DFT results

r²SCAN+rVV10 run on C10H10Br6N2O2U (space group P-1) finished: average Bader volume of N = 12.5 Å3, average Bader volume of H = 5.3 Å3, average Bader volume of U = 16.9 Å3, average Bader volume of C = 10.5 Å3, average Bader volume of O = 17.7 Å3, average Bader volume of Br = 37.8 Å3
DFT (r2SCAN) run on Ag4Ho3Sn4 (space group Immm) finished: average Bader volume of Ho = 18.5 Å3, average Bader volume of Ag = 21.4 Å3, average Bader volume of Sn = 27.7 Å3
DFT (r2SCAN) run on CdCsO9P3 (space group Pnma) finished: average Bader volume of Cs = 34.9 Å3, average Bader volume of Cd = 14.4 Å3, average Bader volume of P = 3.0 Å3, average Bader volume of O = 17.1 Å3
DFT (r2SCAN) run on BiSc6Se5 (space group C2/m) finished: average Bader volume of Bi = 37.1 Å3, average Bader volume of Sc = 11.8 Å3, average Bader volume of Se = 29.9 Å3
DFT (r2SCAN) run on KRb3Sn2Zn2 (space group Pm) finished: average Bader volume of Rb = 33.6 Å3, average Bader volume of K = 27.0 Å3, average Bader volume of Zn = 33.6 Å3, average Bader volume of Sn = 56.6 Å3
DFT (r2SCAN) run on Co2PtSe4 (space group Fd-3m) finished: average Bader volume of Co = 10.4 Å3, average Bader volume of Pt = 23.4 Å3, average Bader volume of Se = 20.5 Å3
DFT (r2SCAN) run on La2NiPt4Sb3 (space group P-4m2) finished: average Bader volume of La = 22.3 Å3, average Bader volume of Ni = 14.3 Å3, average Bader volume of Pt = 23.8 Å3, average Bader volume of Sb = 20.7 Å3
r²SCAN+U run on CeKO4Ti (space group P4/nmm) finished: average Bader volume of K = 18.5 Å3, average Bader volume of Ce = 17.2 Å3, average Bader volume of Ti = 7.0 Å3, average Bader volume of O = 13.9 Å3
DFT (r2SCAN) run on Ti4Ni15Pd (space group P4/mmm) finished: average Bader volume of Ti = 8.8 Å3, average Bader volume of Ni = 11.9 Å3, average Bader volume of Pd = 14.7 Å3
r²SCAN+U run on AlF5Mn (space group C2/c) finished: average Bader volume of Mn = 10.1 Å3, average Bader volume of Al = 3.0 Å3, average Bader volume of F = 14.2 Å3
r²SCAN+rVV10 run on I4NpO12 (space group P4_2/n) finished: average Bader volume of Np = 15.5 Å3, average Bader volume of I = 16.5 Å3, average Bader volume of O = 14.3 Å3
DFT (r2SCAN) run on CF2ScY (space group P3m1) finished: average Bader volume of Y = 13.0 Å3, average Bader volume of Sc = 9.7 Å3, average Bader volume of C = 18.8 Å3, average Bader volume of F = 12.6 Å3
DFT (r2SCAN) run on Ba2GaGe3Mg4 (space group P-4m2) finished: average Bader volume of Ba = 28.4 Å3, average Bader volume of Mg = 7.8 Å3, average Bader volume of Ga = 33.3 Å3, average Bader volume of Ge = 42.8 Å3
DFT (r2SCAN) run on Ba2PdAu3Ge4 (space group P-4m2) finished: average Bader volume of Ba = 25.0 Å3, average Bader volume of Pd = 21.4 Å3, average Bader volume of Au = 25.2 Å3, average Bader volume of Ge = 19.2 Å3
DFT (r2SCAN) run on benitoite (BaO9Si3Ti) finished: average Bader volume of Ba = 26.1 Å3, average Bader volume of Ti = 6.7 Å3, average Bader volume of Si = 2.8 Å3, average Bader volume of O = 15.9 Å3
DFT (r2SCAN) run on AlBiC2Ti4 (space group P-6m2) finished: average Bader volume of Ti = 10.2 Å3, average Bader volume of Al = 23.7 Å3, average Bader volume of C = 14.0 Å3, average Bader volume of Bi = 26.7 Å3
r²SCAN+U run on CsPu3O9 (space group P-1) finished: average Bader volume of Cs = 36.4 Å3, average Bader volume of Pu = 14.9 Å3, average Bader volume of O = 15.9 Å3
r²SCAN+rVV10 run on C2H12FeN10O6 (space group P-1) finished: average Bader volume of Fe = 8.5 Å3, average Bader volume of C = 5.5 Å3, average Bader volume of O = 17.5 Å3, average Bader volume of N = 12.9 Å3, average Bader volume of H = 1.7 Å3
DFT (r2SCAN) run on Ca3MgNi (space group C2/m) finished: average Bader volume of Ca = 20.7 Å3, average Bader volume of Mg = 59.3 Å3, average Bader volume of Ni = 32.9 Å3
DFT (r2SCAN) run on AgBa6Cu (space group P-31c) finished: average Bader volume of Ba = 54.1 Å3, average Bader volume of Cu = 50.9 Å3, average Bader volume of Ag = 56.0 Å3
r²SCAN+rVV10 run on C8H6CdClN3O3S (space group P21) finished: average Bader volume of Cl = 30.9 Å3
DFT (r2SCAN) run on K3O7Si2Sm (space group P6_3/mcm) finished: average Bader volume of K = 20.0 Å3, average Bader volume of Sm = 15.6 Å3, average Bader volume of Si = 2.8 Å3, average Bader volume of O = 17.5 Å3
DFT (r2SCAN) run on Ti4Ga5Al (space group P4/m) finished: average Bader volume of Ti = 11.8 Å3, average Bader volume of Ga = 18.8 Å3, average Bader volume of Al = 14.9 Å3
DFT (r2SCAN) run on Sc4CoAl (space group F-43m) finished: average Bader volume of Sc = 14.6 Å3, average Bader volume of Co = 30.0 Å3, average Bader volume of Al = 29.4 Å3
r²SCAN+U+rVV10 run on Cl5CuK2Mn (space group Cmc2_1) finished: average Bader volume of K = 19.9 Å3, average Bader volume of Cu = 15.4 Å3, average Bader volume of Mn = 11.6 Å3, average Bader volume of Cl = 29.7 Å3
r²SCAN+rVV10 run on hafnium tetrabromide (HfBr4) (space group P2/c) finished: average Bader volume of Hf = 12.8 Å3, average Bader volume of Br = 36.4 Å3
DFT (r2SCAN) run on La7Rh2Te2 (space group Cm) finished: average Bader volume of La = 28.6 Å3, average Bader volume of Rh = 33.0 Å3, average Bader volume of Te = 41.2 Å3
r²SCAN+rVV10 run on CsEuS4Si (space group P2_12_12_1) finished: average Bader volume of Cs = 38.4 Å3, average Bader volume of Eu = 18.0 Å3, average Bader volume of Si = 5.4 Å3, average Bader volume of S = 32.4 Å3
DFT (r2SCAN) run on Al5BaSnSr4 (space group P-6m2) finished: average Bader volume of Ba = 30.2 Å3, average Bader volume of Sr = 22.7 Å3, average Bader volume of Al = 29.3 Å3, average Bader volume of Sn = 60.5 Å3
DFT (r2SCAN) run on In3SnO6 (space group R-3) finished: average Bader volume of In = 13.7 Å3, average Bader volume of Sn = 10.7 Å3, average Bader volume of O = 13.9 Å3
r²SCAN+rVV10 run on C15H18F2O4 (space group P2_1) finished: average Bader volume of C = 8.7 Å3, average Bader volume of H = 6.2 Å3, average Bader volume of O = 13.4 Å3, average Bader volume of F = 14.3 Å3
DFT (r2SCAN) run on Pt8Sb2Y (space group C2/m) finished: average Bader volume of Y = 15.1 Å3, average Bader volume of Pt = 19.2 Å3, average Bader volume of Sb = 16.5 Å3